Simulation summary

Sc2ZrAl3 [Imma] | DFT (r2SCAN) | volume: 19.3 Å³/atom
Li2Pb3CeSe6 [C2/m] | r²SCAN+rVV10 | volume: 26.0 Å³/atom